r2SCAN+D4 predicts that NdOSe in Cmce has a mean atomic volume of 19.8 Å^3/atom.
r²SCAN predicts that Cu at infinite dilution in dihafnium nitride in P42/mnm has a ΔH_sol(Cu) of 2.10 eV, a copper solution energy E_sol at saturation of 2.64 eV, a misfit volume of Cu of 17.2 Å³ and a ΔH_sol(saturation) − ΔH_sol(elemental reference) of 0.54 eV.
r²SCAN predicts that NbCoRu in I4mm has a mean atomic volume of 14.4 Å^3/atom.
r2SCAN+rVV10 predicts that zinc phosphorus triselenide in C2/m has a shear modulus of 18 GPa and an elastic modulus (E) of 45 GPa.